Calculated properties

According to PBEsol, Li_i (q = 0) in hercynite (FeAl2O4) (28 atoms/cell) has a cell spin magnetic moment of 0.034 Bohr magnetons and a max. atomic spin moment m_s of 3.013 Bohr magnetons.

According to PBE, MoFeP in #62 has a ΔH_f of -0.60 eV per atom.

According to LDA, KTl2Bi3S6 in C2/m has an average volume per atom of 25.8 A^3/atom.

At the r2SCAN level, the (100) surface of HfSiO4 in #113 (4.5 Å slab) shows an E_surf of 0.39 J/m^2.

At the r2SCAN level, the (110) surface of PdNiGeSi in #25 (7.0 Å slab) (remark: doubtful: it includes the strain energy of another functional's geometry) shows an E_surf of 0.82 J/m^2.

At the PBEsol level, v_O (q = 0) (4-fold site) in In2Ge2O7 in #227 (44 atoms/cell) shows a mean radial shift ⟨Δr⟩ of the defect's first neighbours (negative if inward) of -0.077 Å and a maximum host-atom displacement of 0.077 Å.

At the MACE-MPA-0 (machine-learned potential) level, Ga5P3As2 in #160 shows a ΔH_f of -0.39 eV per atom.

According to PET-OMat-S (machine-learned potential), the (10-10) surface of CdZnS2 in P63mc (6.9 Å film) has an E_surf of 0.38 J/m^2.

At the PBEsol level, the (001) surface of Nb2HfO6 in P42/mnm (9.0 Å film) shows an average nearest-neighbor distance of 1.972 Å, a height difference between the highest and lowest nuclei in the film of 7.593 Å and a separation of the closest pair of atoms of 1.913 Å.

At the PBE level, Cu substituting for Au (2-fold site) in Au2P3 in C2/m (1 in 12) shows a unit-cell parameter a of 5.922 Å, a unit-cell edge length b of 14.66 Å, a c-axis length of 4.736 Å, an average nearest-neighbor distance at the 2-coordinate dopant site of 2.284 Å and a volume change per atom of -1.348 %.

According to PBE, Sc3Al2GaN6 in #12 has a ΔH_f of -1.29 eV per atom.

According to r2SCAN, the (010) surface of CaZn3O4 in #38 (11.8 Å slab) (remark: doubtful: the cells may differ in a second way, such as a distortion that only some of them made, so their differences needn't come from the stated change) has an E_surf of 0.86 J/m^2.

At the PBEsol level, the (001) surface of IrCoGeSi in #4 (14.1 Å slab) shows a DOS near E_F (about ±0.2 eV) of 0.608 states/eV per atom.

At the PET-MAD-S 1.6+D3(BJ) (machine-learned potential) level, InGaS2 in P3m1 shows an arithmetic mean of the Voigt and Reuss shear moduli of 20.19 GPa, an E_VRH of 51.05 GPa, an elastic modulus C11 of 95.53 GPa, an elastic modulus C12 of 32.64 GPa, an elastic modulus C13 of 13.04 GPa and an elastic modulus C33 of 45.35 GPa.

According to r2SCAN, SnGe2N4 in P21/m (remark: doubtful) has a m_h* (harmonic average over directions) of 5.806 m_e.

According to PBE, Li2MnCoAs2 in P-4m2 (remark: doubtful) has a ΔH_f of -0.50 eV per atom.